Computed values

DFT-r2SCAN run on HgPb3Te4 (Pm-3m) (remark: doubtful: the cell and its end members may not have kept one structure) finished: energy of mixing ΔE_mix (reference states: PbTe and HgTe, both in space group Fm-3m) = 32.88 meV/atom
DFT-PBEsol run on silicon dioxide (I4_1/amd) finished: density = 3.854 g/cc, avg. NN distance rNN = 1.762 Å, Si–neighbour distance averaged over the 6 closest atoms = 1.778 Å; vs experiment: SiO2 (amorphous, fused quartz): density 2200 kg/m³ (298 K)
BLYP run on MoPd5 (Cmmm), neutral vacant Pd site (Va_Pd) (site 2 of 3), supercell size: 36 atoms finished: density of states within about 0.4 eV of the Fermi energy = 0.950 states/eV per atom
DFT-r2SCAN run on La2PbTiO6 (R3), Bi replacing Pb (Bi_Pb), site fraction 1/4 finished: a-axis length = 5.937 Å, lattice constant c = 15.27 Å, mean dopant–neighbour distance over the 3 closest atoms = 2.267 Å, relative change in volume per atom = 0.145 %